According to r²SCAN+rVV10, for the best-conducting or the mean polarisation, Hf3Si2 (No. 127) (remark: above a zero of ε1 at 1.21 eV that is too damped to count) has an Epl of the lowest plasmon mode (best-conducting or average polarization) of 18.54 eV.
According to r²SCAN+rVV10, GaAl3(211) surface (No. 221) has a vacuum work function of 4.30 eV.
At the r²SCAN+rVV10 level, LaRuSi (No. 129) shows a computed bandgap of 0.00 eV.
At the the bands' velocities (r²SCAN, with PBEsol's spin-orbit correction) level, TiTaNi6 (P-6m2) shows a r2SCAN plasma frequency of 2.99 eV.